DFT results

Crystal & Symmetry & Functional & Formation energy [eV/atom] \\
\hline
Cs2MgTiTe4 & I-42m & PET-OMat-S (machine-learned potential) & -0.90 \\
PVO₄ & I4₁/amd & DFT (r2SCAN) & -2.45 \\
YZn3Cu2 & Cmmm & hybrid DFT (HSE06) & -0.29 \\
HfSn3S6Te2 & P3m1 & rVV10 & -0.60 \\
AlCuMg & Imma & DFT (r2SCAN) & -0.21 \\
PTe & I4/mmm & PET-OMat-S (machine-learned potential) & 0.22 \\
Zn2Be3Te5 & I-4m2 & DFT (LDA) & -0.35 \\
PtHfSi & F-43m & DFT (r2SCAN) & -1.13 \\